Calculated properties

* Si dangling bond (backed by two O and one Si) with added O near the interface of SiO2 on Si0.75Ge0.25(110) strained to Si, distance from interface 1 into the amorphous SiO$_{2}$: 1.4 Å: DFT-HSE06 (remark: one site in one model; shallow levels aren't counted; a lower structure may be missing; the passivant also bonds to other atoms) stable charge state q for E$_{F}$ anywhere in the Si$_{0.75}$Ge$_{0.25}$ band gap -1 e